Task: estimate the HSEsol result for the (100) surface of VGe2 [I4/mmm] (6.5 Å film) (remark: doubtful: it includes the strain energy of another functional's geometry).
Answer: E_surf 2.0 J/m²

Q: What does DFT-r2SCAN give for Sr2Ag3ZnAl4 [P-4m2]?
A: The E_form is -0.3 eV/atom.

Task: estimate the DFT-r2SCAN result for N_{O} in ordered Ga0.5Al0.5O [R-3m] (1 in 14).
Answer: energy of substitution 4.7 eV

Q: What does DFT-PBEsol give for neutral Vac_{Si} (site 1 of 2) in LuSi2NbO8 [I-4] (60-atom cell) (remark: doubtful)?
A: The computed largest Eg near the Fermi energy is 2.259 eV.

Task: estimate the PET-MAD-S 1.6 (machine-learned potential) result for neutral Vac_{Zn} (5-fold site) in Ba2MgZn3Ga4 [P-4m2] (30-atom cell, from the pure elements).
Answer: energy of formation 1.2 eV

Task: estimate the HSE12s result for Sr6Cu5AgZn6 [P-6].
Answer: computed Eg 0.0 eV

Task: estimate the PET-MAD-S 1.6 (machine-learned potential) result for the (100) surface of Ti2Pd3 [Cmcm] (14.1 Å film).
Answer: E_surf 1.8 J/m²

Q: What does rev-vdW-DF2 give for WReO6 [Amm2]?
A: The cell length a is 3.768 Å, the b-axis lattice constant is 3.786 Å, the unit cell dimension c is 14.10 Å, the theoretical density is 7.695 g cm⁻³, the average nearest-neighbor distance ⟨dNN⟩ is 1.819 Å and the average interlayer distance d is 7.049 Å.